Simulation summary

interstitial C near the interface of SiO2 on 4H-SiC(11-20) (2.2 Å into the amorphous SiO2 from interface 1, bonded to 1 O + 1 Si at charge +2, bonded to 1 O + 2 Si at charge -2) was studied in HSE06 (remark: one site in one model; this method missed its lab check), where its isotropic C-13 HFC of the atom with the most spin, q = -1 equals 31.7 MHz.